A Li–N defect pair (Li$_{\mathrm{Zn}}$–N$_{\mathrm{O}}$) in IGZO (InGaZnO$_4$) (space group P2/m) (Ga and Zn ordered in rows, charge +1, spin 1/2, on the O site with 2 Ga and 2 Zn at a mean 2.03 Å, about C1 symmetry, nucleus: Zn with 4 O at 1.95 to 2.21 Å, 2.34 Å from the atom with the most spin) was studied in DFT-HSE06 (remark: this charge is never the stable one; the isotropic part lacks core polarization), where its a$_{iso}$(⁶⁷Zn) equals 9.28 MHz and its axial component (A∥ − A$_{iso}$)/2 of the ⁶⁷Zn hyperfine tensor equals 3.67 MHz.
the gas-phase dissociative ionization e⁻ + As(SH)3 → As(SH)2⁺ + SH + 2 e⁻ was studied in B2GP-PLYP-D3(BJ)//ωB97X-D3(BJ) (remark: not checked against measurements), where its thermodynamic threshold (T = 0 K) equals 9.79 eV.
Trimethoxy(phenyl)silane adsorbed on methylated a-SiO$_2$ slab modeling SiOCH, bearing 2.8 Si-CH$_3$ groups and 1.4 OH groups per nm² (in-plane cell area 1.45 nm²) was studied in optB88-vdW//r²SCAN+rVV10 (remark: not checked against measurements; one patch of a glass that a learned potential made; the slab may have a lower form), where its molecular adsorption energy (negative if bound) equals -1.43 eV.
The reaction N-H* + HfCl4 → N-HfCl3* + HCl at a full inhibitor layer of butyltrihydroxysilane (bound by Si(nBu)(OH)3 + NH2* → SiC4H11O3* + NH3; 3.4 per nm²), less one molecule per cell, on a-Si$_3$N$_4$ with an areal density of 4.3 per nm² for NH$_2$ and 4.3 per nm² for NH (1.16 nm² supercell, gas pressure 10 Pa) was studied in transition-state theory on rev-vdW-DF2//r²SCAN+rVV10 (remark: not checked against measurements; an unconfirmed saddle; its edge-sharing tetrahedra may be unusually reactive; one patch of a glass that a learned potential made; the reference layer relaxed to a lower form; the separated products may be too high; the slab has a lower form; with estimated vibrations), where its log10 of the net turnover frequency in s⁻¹ at 150 °C, neglecting competing reactions equals -9.4, its log10 of the net turnover frequency in s⁻¹ at 250 °C, neglecting competing reactions equals -5.1 and its log10 of the net turnover frequency in s⁻¹ at 350 °C, neglecting competing reactions equals -4.0.